DFT results

2H-aluminium nitride, calcium–gallium complex (Ca_Al–Ga_Al), charge +1, spin 1, about C1 symmetry by DD-PBE0 on HSE06 geometries => total aluminum spin population 0.00 electrons, total calcium spin population 0.10 electrons, total gallium spin population -0.01 electrons, total nitrogen spin population 1.91 electrons
reaction SiH3CH3* → CH3* + SiH3* on Si-terminated TaSi2(10-12) precovered with 7.9 CH3 per nm², 1.53 nm² cell by harmonic transition-state theory on RPBE//rev-vdW-DF2 (remark: the surface itself rearranges; the layer rearranges into a higher form than its reference, and a lower one may exist; the layer has a lower arrangement that the search missed; the barrier may be too high, as the path starts above the reactants' lowest state; counts from the reactant's rearranged layer; the top may be too high, as its layer is in a higher form than the reactant's; further bonds break past the saddle) => log10 of the reverse reaction rate per site in s⁻¹ at unit coverages and 300 °C -2.2
isolated Zr adatom at the A step of stepped Cu(111) (square microfacet) by transition-state theory on r2SCAN+rVV10 (remark: this method missed its lab check on barriers; the adatom is metastable, as it's lower once it enters or rearranges the surface) => hop-over (roll-over) step-descent rate per path at 25 °C 6.1e-07 s⁻¹, hop-over (roll-over) step-descent rate per path at 100 °C 0.0031 s⁻¹, hop-over (roll-over) step-descent rate per path at 250 °C 51 s⁻¹, hop-over (roll-over) step-descent rate per path at 400 °C 11000 s⁻¹
In-Zn-O in the amorphous phase (In:Zn at. ratio 1:5), O atom (bonded to 4 Zn; 2.57 Å from the defect) at an O vacancy (charge 0; the missing O was bonded to 2 In and 2 Zn; nearest metals In at 1.7 Å, Zn at 1.9 Å, Zn at 2.1 Å, In at 2.9 Å and Zn at 3.2 Å) by r²SCAN (remark: such values missed their lab check; a learned potential made the glass; it may ionize in a larger cell) => ¹⁷O C_Q 1.96 MHz, η (EFG) 0.83
reaction cyclo[C(CH)CCCHCH]* → CHCCHCHCC* on Al-terminated D023-ZrAl3(110) by optB88-vdW//rev-vdW-DF2 (remark: the same calculation in rev-vdW-DF2 missed its lab check) => reaction barrier measured from the adsorbed reactant 1.59 eV
elementary step N2H4* + * → NH2NH* + H* on Pt(111) by rev-vdW-DF2 (remark: not checked against measurements) => energy of reaction with all species adsorbed separately -0.03 eV
ZrO2 in the polar orthorhombic Pca2_1 phase, clamped to the polar phase's (011) plane at +1% biaxial strain, in its own lowest orientation by HSE06 on r2SCAN+rVV10 geometries (remark: not checked against measurements) => highest occupied energy level vs. that of the ferroelectric Pca2_1 film, aligned on the anions 0.00 eV, E_CBM − E_CBM(polar Pca21 film), aligned at the anions 0.00 eV
Ge on Si's site near the interface of SiO2 on Si3N4, 0.9 Å into the amorphous SiO2 from interface 2, at a site bonded to 1 N + 3 O, Fermi level at the VBM of amorphous Si3N4, against Ge and Si by r²SCAN (remark: one site in one model; not checked against measurements) => formation energy of the defect with charge q = 0 3.35 eV, formation energy of the defect with charge q = -1 5.87 eV, formation energy of the defect with charge q = -2 8.33 eV
initially clean Al(110) with 6.7 O atoms added per nm², recoil ejection of Al from the surface, kick along the outward normal to the Al atom, which has 7 Al-Al and 4 Al-O bonds to the surface and lies 1.75 Å below the highest atom, 0.90 nm² cell at 0 K by RPBE on r2SCAN geometries (remark: the same calculation in r2SCAN missed its lab check on differences between elements' cohesive energies) => energy required to fully detach neutral Al without re-optimisation of any atomic positions 7.62 eV
wurtzite Al0.67Sc0.33N(0001) film sandwiched between Ti-terminated TiN(111) electrodes under short-circuit conditions, 8 cation planes thick, ordered alloy with zigzag chains of the rarer cation, rock-salt TiN strained to fit the film, single domain, with In in place of all the outermost cations at its top interface, polarized away from the top interface, planes counted from the interface that the polarization points away from by r2SCAN+rVV10 (remark: not checked against measurements; the electrode is strained by up to 5.6%; an interface reacted) => layer-resolved out-of-plane cation–anion polar shift (cation layer 7) 0.49 Å, layer-resolved out-of-plane cation–anion polar shift (cation layer 8) 0.52 Å
Ga-Zn-O in the amorphous phase (Ga:Zn at. ratio 1:1), Ga atom (bonded to 5 O; 2.46 Å from the defect) at interstitial H (charge -1; as a hydroxyl; nearest metals Zn at 2.2 Å, Zn at 2.4 Å, Ga at 2.5 Å, Ga at 3.0 Å and Ga at 3.0 Å) by r²SCAN (remark: not checked against measurements; a learned potential made the glass; metals trap two of the electrons; includes a lasting rearrangement of the glass; without the cell's charged background, about 0.2 eV higher per unit of positive charge; with the core hole its sign may differ) => initial-state Ga 1s core-level shift (CLS) from the mean Ga binding energy in the defect-free film 0.28 eV, initial-state ΔBE(Ga 1s) vs. the same atom without the defect 0.27 eV
cubic diamond (carbon), beryllium–germanium complex (Be_C–Ge_C), charge -1, spin 1/2, about C3v symmetry, nucleus: C with 4 C at 1.52 to 1.56 Å, 2.67 Å from the atom with the most spin, mean of 3 alike by HSE06 => ¹³C isotropic hyperfine parameter a_iso 9.64 MHz, b(¹³C) (where A∥ = a + 2b) 1.79 MHz, net spin within the atom's Voronoi cell 0.014 electrons, s-orbital spin population in the atom's PAW sphere 0.001 electrons, p-projected spin magnetization within the atom's PAW sphere 0.008 electrons
amorphous oxide with a metal composition of In:Ga:Zn = 2:1:3, In atom (with a share of the trapped electrons; neighbours O at 2.09, 2.11, 2.17, 2.29 and 2.49 Å; nearest metal In at 2.72 Å; 2.26 Å from the defect) at an O vacancy holding one H (charge -1; as H on metal; the missing O was bonded to 2 In and 2 Zn; nearest metals In at 1.4 Å, In at 2.3 Å, Zn at 2.4 Å, Zn at 3.1 Å and Zn at 3.1 Å) by HSE06 on r2SCAN geometries (remark: such values missed their lab check, which had only other elements; a learned potential made the glass; it may ionize in a larger cell; metals trap two of the electrons, and in HSE06 such forms are almost never as stable as charge +1; the sign means little, as η is near 1) => ¹¹⁵In quadrupolar coupling constant C_Q 182 MHz, η (EFG) 0.89
clean Rh(111) single-crystal surface, ordered monolayer of the alcohol C18H38O (R-OH → RO* + ½ H2, R = octadecyl), 4.02 molecules per nm², 1 per cell by BEEF-vdW on rev-vdW-DF2 geometries (remark: this kind of calculation missed its lab check; such changes were mostly too negative) => ΔWF upon coating -1.87 eV
a shorted capacitor of polar (Pca21) HfO2 (111) between Ru(0001) electrodes, 6 cation planes thick, hcp Ru strained to fit the film, abrupt single-domain model, polarization counted from cubic fluorite, with 1/2 N added for each outermost cation at its top interface, polarized toward the top interface, planes counted from the interface that the polarization points away from by r2SCAN+rVV10 (remark: not checked against measurements) => layer-resolved out-of-plane cation–anion polar shift (cation layer 1) 0.16 Å, layer-resolved out-of-plane cation–anion polar shift (cation layer 2) 0.19 Å, layer-resolved out-of-plane cation–anion polar shift (cation layer 3) 0.19 Å, layer-resolved out-of-plane cation–anion polar shift (cation layer 4) 0.18 Å, layer-resolved out-of-plane cation–anion polar shift (cation layer 5) 0.19 Å, layer-resolved out-of-plane cation–anion polar shift (cation layer 6) 0.22 Å
In-Ga-O in the amorphous phase (In:Ga at. ratio 1:2), In atom (bonded to 5 O; to 6 O without the defect; 2.30 Å from the defect) at an O vacancy (charge +2; the missing O was bonded to 2 In and 1 Ga; nearest metals In at 2.2 Å, In at 2.3 Å, Ga at 2.8 Å, Ga at 3.3 Å and Ga at 3.5 Å) by r²SCAN (remark: not checked against measurements; a learned potential made the glass; includes a lasting rearrangement of the glass; without the cell's charged background, about 0.2 eV higher per unit of positive charge; with the core hole its sign may differ) => initial-state In 1s core-level shift (CLS) from the mean In binding energy in the defect-free film 0.49 eV, initial-state ΔBE(In 1s) vs. the same atom without the defect 0.67 eV
elementary step Mo(C6H6)2* → Mo(C6H6)* + C6H6* over Mo(321) in the presence of 6.6 preadsorbed CO species per nm², 1.67 nm² cell by harmonic transition-state theory on RPBE//rev-vdW-DF2 (remark: a bond is so stretched that an adsorbate may be little more than its pieces; the saddle has no imaginary mode on a rigid slab; a lower path may have been missed; may be too fast, as any rise to the separated fragments isn't counted; the reactant is unbound in this method, so this means little) => decadic logarithm of the forward rate coefficient in s⁻¹ at 200 °C 4.5, decadic logarithm of the forward rate coefficient in s⁻¹ at 300 °C 6.0, decadic logarithm of the forward rate coefficient in s⁻¹ at 400 °C 7.0
α-cristobalite SiO2(101) surface with 4.9 single silanol groups per nm², band of the rock of CH3 bonded to Si (the highest in wavenumber of 3 such; 3 modes per cell) at the reacting site after the step Hf-O-H* + SiMe3(NMe2) → Hf-O-SiMe3* + HNMe2 (earlier: HfCl4 binds at O-H and loses Cl as HCl, then H2O replaces the grafted group's Cl with OH, releasing HCl (three times)), 1.6 nm² cell by PBEsol (remark: not checked against measurements; another conformer than in r2SCAN+rVV10; a dipole slope is far from the other methods'; the product may have lower forms) => infrared band strength per cell for out-of-plane polarisation 91 km/mol
titanium(III) nitride (Fm-3m), decohesion at a (100) layer of fluorine atoms substituting for nitrogen, 2.79 F per nm² or 1 per 4 primitive cells of the plane, neutral cell, cut between atomic planes 2.12 Å apart, with Ti and N outermost on both sides by RPBE on rescaled r2SCAN geometries (remark: not checked against measurements) => change in unrelaxed cleavage energy per F atom with respect to the pristine crystal -0.61 eV, σ_max of the rigid traction–separation curve (estimated at the r²SCAN peak position) 24.0 GPa, relative change in cohesive strength vs. the pure crystal (estimated at the r2SCAN peak-stress separation) -10.8 %
ordered Hf0.5Zr0.5O2 (Pc), scandium–vacancy complex (Sc_Hf–V_O), polar orthorhombic phase, Hf and Zr in alternate (001) planes, charge 0, spin 1/2, on the O site with 2 Hf and 1 Zr at a mean 2.11 Å, about C1 symmetry, nucleus: Zr with 7 O at 2.04 to 2.28 Å, 3.54 Å from the atom with the most spin by HSE06 (remark: the isotropic part is numerically unsure by about 3 MHz; the isotropic part lacks core polarization) => A(⁹¹Zr) principal value (smallest in magnitude) -10.7 MHz, ⁹¹Zr hyperfine interaction tensor eigenvalue of second-largest magnitude -11.5 MHz, ⁹¹Zr hyperfine interaction tensor eigenvalue of greatest magnitude -12.7 MHz
ordered In0.25Al0.75As (P-43m), molybdenum substituting for aluminum (Mo_Al), an ordered alloy by DD-RSH-CAM => upper limit of the stable charge-state range 1 e
nickel monosilicide (Pnma), tin atoms randomly occupying silicon lattice sites, 6.2 per 100 lattice sites, or 12% of the Si sites, atoms at rest, averaged over directions by LDA + Kubo-Greenwood on PBEsol geometries (remark: the extrapolation to zero broadening is over 20% unsure) => electrical resistivity in the T → 0 limit 14.4 uOhm cm, residual electrical resistivity normalized by defect concentration 2.3 μΩ cm per % of sites
Ge(100)-p(2×2) (clean, buckled dimers), band of the Ge-N stretch of N bonded to two C and Ge (one mode per cell) at the reacting site after the step Hf(NMe2)4 → Hf(NMe2)3* + NMe2*, 1.3 nm² cell by PBEsol (remark: not checked against measurements; another conformer than in r2SCAN+rVV10; the product may have lower forms) => infrared band strength per cell for out-of-plane polarisation 0.1 km/mol
isolated h-BN monolayer, one impact of a neutral 25 eV Ar atom, incident along the normal, aimed at a point 0.1 Å from the highest B atom, on a line that passes 0.10 Å from B at the top and 1.38 Å from N at the top, slab at 0 K, depths below the host's highest atom, negative above it by r2SCAN molecular dynamics (remark: one trajectory, not a mean) => total kinetic energy of the slab atoms after 1.2 fs 0.00 eV, total kinetic energy of the slab atoms after 7.1 fs 0.00 eV, total kinetic energy of the slab atoms after 13 fs 0.02 eV, total kinetic energy of the slab atoms after 19.1 fs 0.51 eV, total kinetic energy of the slab atoms after 24.4 fs 4.80 eV, total kinetic energy of the slab atoms after 32.8 fs 13.01 eV
zinc-blende GaSb (F-43m), Rh on Ga's site by HSE06 (remark: an unsure finite-size correction; a lower state may be missing) => ZPL energy for hole capture by the -1 charge state 0.50 eV, lattice reorganization energy λ (h⁺ capture, initial q = -1) 0.14 eV, average vibrational quantum for hole capture by a center of charge -1 18 meV, lower bound on the HR factor for hole capture at charge -1 8.2, classical barrier ΔE_b for non-radiative hole capture in the -1 charge state 0.22 eV, E_em (radiative h⁺ capture, initial charge -1) 0.36 eV
a single Sn adatom on bare α-Al2O3(0001) by HSE06+D3(BJ)//r2SCAN+rVV10 (remark: the same calculation in r2SCAN+rVV10 missed its lab check on metal adatoms) => adatom binding energy relative to the free atom (negative = bound) -1.921 eV
Cu(CF2C(O)CHC(CF3)O)(cod) adsorbed on Al/Cu-terminated η2-CuAl(001) (axes b < c < a), cod: 1,5-cyclooctadiene by rev-vdW-DF2 (remark: this method missed its lab check) => energy of formation from Cu(s), CH4(g), H2O(g), HF(g) and H2(g) 14.73 eV
CuCl2(001), ligand transfer Cl* + Sn(acac)2 → acac* + SnCl(acac), which hands acac to a top Cu atom (originally bonded to 4 Cl), 1.67 nm² cell by rev-vdW-DF2//r2SCAN+rVV10 (remark: not checked against measurements; a lower magnetic state may exist; its electronic state is in doubt) => energy change of reaction at infinite separation of reactants and products, using the lowest-energy form of the surface found 0.57 eV
wurtzite-structure AlN containing 16.7 at.% magnesium and 16.7 at.% zirconium relative to total cations, (0001) film at -2% biaxial strain, one quasi-random Al32Mg8Zr8N48 cell, uniform polarization reversal through the layered hexagonal structure by r2SCAN+rVV10 => volume per cation at the transition state 20.41 Å^3, saddle-point c/a ratio 1.468, theoretical energy gap (at the transition state) 1.10 eV
CuPd (Pm-3m), in shear on (110) along [1-11], other stresses relaxed by r²SCAN (remark: past the first instability in r2SCAN) => relative change in shear-plane spacing at 12.2% shear strain 1.3 %, relative change in shear-plane spacing at 14% shear strain 1.8 %
cubic yttrium sesquioxide (Ia-3), cobalt interstitial defect (Co_i) by r²SCAN => minimum Co–O interatomic distance in charge state +4 1.95 Å, minimum Co–O interatomic distance in charge state +3 2.01 Å, minimum Co–O interatomic distance in charge state +2 1.92 Å, minimum Co–O interatomic distance in charge state +1 2.23 Å, minimum Co–O interatomic distance in charge state -1 1.84 Å, minimum Co–O interatomic distance in charge state -2 1.84 Å
c-elemental silicon, tellurium–vacancy complex (Te_Si–V_Si), in its lowest form at each charge by HSE06 => min eig(P_ij), elastic dipole tensor, q = -1, E_F − E_VBM = 0 (positive for expansion) -11.1 eV, intermediate principal component of the defect elastic dipole in charge state -1, Fermi energy at the valence-band maximum, positive for a defect that expands the host -4.1 eV, highest principal component of the elastic dipole tensor, P_max (charge state -1, Fermi level at the valence band maximum, positive for expansion of the host) -0.9 eV